Simulation summary

* AlPtW3Mo2Ti [P1]: WC (remark: doubtful: it includes the strain energy of another functional's geometry) E_mix (ref. TiMo5PtAl and TiW5PtAl, both Pmm2) 3.106 meV per atom